Simulation summary

compound	system	theory	remark	result
a-Ga2O3	one Ar atom, at one supercell's bottleneck, with a closest Ar–O contact of 2.50 Å and its centre 1.81 Å from the nearest atom of the empty host	r²SCAN on r²SCAN+rVV10 geometries	not checked against measurements; a learned potential made the glass; bonds of the glass change; what the saddle joins is unconfirmed; a lower path may be missing; the top is approximate, as no saddle converged	permeation activation energy E_P (maximum along the most favorable pathway through the glass, measured from the free gas) 5.37 eV; diffusion energy barrier ΔE_diff (top of the easiest pathway through the glass, with the lowest-energy site as zero) 4.07 eV
a-GeSe2	one Kr atom, at one supercell's bottleneck, with a closest Kr–Se contact of 3.25 Å and its centre 2 Å from the nearest atom of the empty host	rev-vdW-DF2 on r²SCAN+rVV10 geometries	not checked against measurements; a learned potential made the glass; one of the path's saddles is unconfirmed, so the barrier may be too low	permeation activation energy E_P (maximum along the most favorable pathway through the glass, measured from the free gas) 0.92 eV; diffusion energy barrier ΔE_diff (top of the easiest pathway through the glass, with the lowest-energy site as zero) 1.07 eV
hydrogenated amorphous silicon nitride (SiN:H) with 20% H (modelled as Si44N62H26)	one N2 molecule, at one cell's bottleneck, in a ring of 10 Si and 10 N atoms, centred 1.68 Å from the nearest atom of the undisturbed glass, closest contact N to H 2.06 Å	r²SCAN+rVV10	not checked against measurements; the glass is a bond-switching model; for the intact gas, which may also react with the glass	permeation activation energy E_P (maximum along the most favorable pathway through the glass, measured from the free gas) 1.18 eV; diffusion energy barrier ΔE_diff (top of the easiest pathway through the glass, with the lowest-energy site as zero) 1.57 eV; ΔE_ZPE for the barrier to permeation 0.05 eV
a-TiSi2O6	one Ar atom, at one cell's bottleneck, in a ring of 3 Ti, 3 Si and 6 O atoms, centred 2.11 Å from the nearest atom of the undisturbed glass, closest contact Ar to O 2.64 Å	r²SCAN on r²SCAN+rVV10 geometries	not checked against measurements; a learned potential made the glass	permeation activation energy E_P (maximum along the most favorable pathway through the glass, measured from the free gas) 1.73 eV; diffusion energy barrier ΔE_diff (top of the easiest pathway through the glass, with the lowest-energy site as zero) 1.81 eV
amorphous SiOₓ with x = 1.75 (modelled as Si40O70)	one HF molecule, at one cell's bottleneck, in a ring of 10 Si and 9 O atoms, centred 1.97 Å from the nearest atom of the undisturbed glass, closest contact H to O 1.49 Å	PBE0-D3(BJ) on r²SCAN+rVV10 geometries	not checked against measurements; the glass is a bond-switching model	permeation activation energy E_P (maximum along the most favorable pathway through the glass, measured from the free gas) 0.20 eV; diffusion energy barrier ΔE_diff (top of the easiest pathway through the glass, with the lowest-energy site as zero) 0.57 eV
a-In2O3	one He atom, at one cell's bottleneck, in a ring of 3 In and 3 O atoms, centred 1.82 Å from the nearest atom of the undisturbed glass, closest contact He to O 2.03 Å	r²SCAN+rVV10	not checked against measurements; a learned potential made the glass	permeation activation energy E_P (maximum along the most favorable pathway through the glass, measured from the free gas) 1.80 eV; diffusion energy barrier ΔE_diff (top of the easiest pathway through the glass, with the lowest-energy site as zero) 1.73 eV; ΔE_ZPE for the barrier to permeation 0.09 eV
amorphous Zr2Al2O7	one Ne atom, at one cell's bottleneck, in a ring of 2 Al, 3 Zr and 5 O atoms, centred 1.5 Å from the nearest atom of the undisturbed glass, closest contact Ne to O 2.22 Å	PBE0-D3(BJ) on r²SCAN+rVV10 geometries	not checked against measurements; a learned potential made the glass; bonds of the glass change	permeation activation energy E_P (maximum along the most favorable pathway through the glass, measured from the free gas) 3.34 eV; diffusion energy barrier ΔE_diff (top of the easiest pathway through the glass, with the lowest-energy site as zero) 2.29 eV
a-SnO2	one H2 molecule, at one cell's bottleneck, in a ring of 4 Sn and 4 O atoms, centred 1.6 Å from the nearest atom of the undisturbed glass, closest contact H to O 1.79 Å	PBE0-D3(BJ) on r²SCAN+rVV10 geometries	not checked against measurements; a learned potential made the glass; for the intact gas, which may also react with the glass	permeation activation energy E_P (maximum along the most favorable pathway through the glass, measured from the free gas) 2.93 eV; diffusion energy barrier ΔE_diff (top of the easiest pathway through the glass, with the lowest-energy site as zero) 3.11 eV
amorphous Y2Si2O7	one Ne atom, at one cell's bottleneck, in a ring of 2 Y, 2 Si and 4 O atoms, centred 1.53 Å from the nearest atom of the undisturbed glass, closest contact Ne to O 2.32 Å	r²SCAN on r²SCAN+rVV10 geometries	not checked against measurements; a learned potential made the glass; bonds of the glass change	permeation activation energy E_P (maximum along the most favorable pathway through the glass, measured from the free gas) 2.19 eV; diffusion energy barrier ΔE_diff (top of the easiest pathway through the glass, with the lowest-energy site as zero) 2.13 eV
a-GeSe	one H2O molecule, at one supercell's bottleneck, with a closest H–Se contact of 2.00 Å and its centre 2.07 Å from the nearest atom of the empty host	PBE0-D3(BJ) on r²SCAN+rVV10 geometries	not checked against measurements; a learned potential made the glass; bonds of the glass change; what the saddle joins is unconfirmed; the barrier is only a lower bound for its path; a lower path may be missing	permeation activation energy E_P (maximum along the most favorable pathway through the glass, measured from the free gas) 1.04 eV; diffusion energy barrier ΔE_diff (top of the easiest pathway through the glass, with the lowest-energy site as zero) 1.56 eV
amorphous Ta2O5	one triplet O2 molecule, at one cell's bottleneck, in a ring of 6 Ta and 6 O atoms, centred 1.8 Å from the nearest atom of the undisturbed glass, closest contact O to O 2.25 Å	PBE0-D3(BJ) on r²SCAN+rVV10 geometries	not checked against measurements; a learned potential made the glass; bonds of the glass change; the search can miss sites where the gas takes an electron or reacts; the barrier is only a lower bound for its path; one of the path's saddles is unconfirmed, so the barrier may be too low; a lower path may be missing	permeation activation energy E_P (maximum along the most favorable pathway through the glass, measured from the free gas) 3.58 eV; diffusion energy barrier ΔE_diff (top of the easiest pathway through the glass, with the lowest-energy site as zero) 3.02 eV
a-La2Si2O7	one H2O molecule, at one cell's bottleneck, in a ring of 2 La, 4 Si and 6 O atoms, centred 1.7 Å from the nearest atom of the undisturbed glass, closest contact H to O 1.52 Å	r²SCAN on r²SCAN+rVV10 geometries	not checked against measurements; a learned potential made the glass; for the intact gas, which may also react with the glass; a lower path may be missing	permeation activation energy E_P (maximum along the most favorable pathway through the glass, measured from the free gas) 1.17 eV